Computed values

crystal & space group & system & method & remark & ΔE$_{f}$ [eV] \\
\hline
iron (Fe) & I4/mmm & neutral B at an interstitial site, vs. pure elements, 32 atoms/cell & PET-OMat-S (machine-learned potential) & doubtful & 0.83 \\
Ba$_{2}$LaTaO$_{6}$ & R-3 & neutral Li at an interstitial site, vs. pure elements, 30 atoms/cell & DFT-PBEsol & doubtful: it includes the strain energy of another functional's geometry & 1.52 \\
Bi$_{3}$SbS$_{6}$ & - & neutral S-site vacancy (site 3 of 6) in a sheet, vs. pure elements, 30 atoms/cell & DFT-PBE & - & 1.16 \\
WMo$_{2}$S$_{2}$Se$_{4}$ & - & neutral Mo-site vacancy (next to 6 Se) in a sheet, vs. pure elements, 27 atoms/cell & DFT (LDA) & doubtful: it includes the strain energy of another functional's geometry & 5.89 \\
LaYH2O4 & Pm & neutral H interstitial, 32-atom cell, from the pure elements & DFT-PBEsol & - & 2.12 \\
SnGe$_{10}$Si & Pm & neutral Ge-site vacancy (site 10 of 10), vs. pure elements, 24 atoms/cell & DFT-PBEsol & doubtful: it includes the strain energy of another functional's geometry & 1.39 \\
ZnCd2Hg3S3Te3 & Cm & neutral Te-on-Hg antisite (site 1 of 2), 36-atom cell, from the pure elements & PET-OMat-S (machine-learned potential) & - & 1.35 \\
TlCuZrN$_{2}$ & P-4m2 & neutral Zr self-interstitial, vs. pure elements, 40 atoms/cell & DFT-PBEsol & doubtful & -2.86 \\